First-principles data

wurtzite AlN (P63mc), S on N's site next to Zr on Al's site, charge -1, spin 1/2, about C1 symmetry, nucleus: S with 3 Al at 2.18 to 2.19 Å and 1 Zr at 2.42 Å, part of the defect, 2.42 Å from the atom with the most spin by r²SCAN on HSE06 geometries (remark: the ground state is unsure) → quadrupole coupling constant (QCC) eQV_zz/h for sulfur-33 3.72 MHz, net spin within the atom's Voronoi cell 0.062 electrons